Computed values

## rock-salt MgO with 1 Be for Mg in 16 formula units, (111) film clamped to the lattice of VN, space group Cm, pseudocubic axes a ≤ b ≤ c, single domain at 0 K and fixed strain
LDA results
remark: the same calculation in r2SCAN+rVV10 missed its lab check; r2SCAN+rVV10 misses the rise in permittivity seen in real (Be,Mg)O films
average static dielectric constant: 9.45
static k value in the film thickness direction: 10.2
static ε_r (E ∥ a): 9.40
ε_b(0): 9.40
static relative permittivity along the c axis: 9.55

## gaseous GaH3(NCMe)⁺, doublet, cation of: (acetonitrile)trihydridogallium
ωB97X-D3(BJ) results
highest Hirshfeld spin population on one terminal hydrogen atom bound to the central gallium: 0.33
Hirshfeld spin population on the acetonitrile ligand: 0.02

## titanium disilicide (Fddd), C54 structure, axes b < a < c, in compression along [001], other stresses relaxed
r²SCAN results
remark: past the first instability in r2SCAN
true stress in compression at 16% strain: 84.9 GPa
true stress in compression at 16.6% strain: 85.3 GPa
true stress in compression at 18% strain: 82.9 GPa

## F on O's site in amorphous Ga-Zn oxide (Ga:Zn = 1:1), at an O site originally bonded to Ga at 1.80 Å, Ga at 1.83 Å, Zn at 1.95 Å, Fermi level at the conduction band minimum, against ½F2 and ½O2
r²SCAN results
remark: a learned potential made the glass; not checked against measurements; one site in one model
defect formation energy, q = +1: -0.50 eV

## molybdenum (Im-3m), substitutional Te atom
LAK + defect scattering theory results
residual resistivity per atomic percent in the dilute limit: 7.47 μΩ cm per at.%

## aqueous-phase complexation reaction Zr(OH)4(H2O)2 + HCO3⁻ + H⁺ ⇌ Zr(CO3)(OH)2(H2O)3 + H2O, ligand, in any protonation state: carbonate
r²SCAN-D4/SMD//B3LYP-D4 with no outer waters and a literature proton hydration energy results
remark: not checked against measurements, and ωB97M-V/SMD's mean absolute error on binding constants is 8.1 log units
decadic logarithm of K_eq at 25 °C: 11.7

## product complex for the gas-phase ligand-exchange reaction SiHCl3 + Al(C2H5)3 → SiCl3CH2CH3 + AlH(C2H5)2, singlet
PBE0-D3(BJ)//ωB97X-D3(BJ) results
remark: not checked against measurements
enthalpy relative to the separated reactants at 298 K: -60.3 kJ mol⁻¹

## gaseous Ru(CH2CHCH2)2
r²SCAN-D4//ωB97X-D3(BJ) results
ΔE_ST (triplet minus singlet): 4.9 kJ mol⁻¹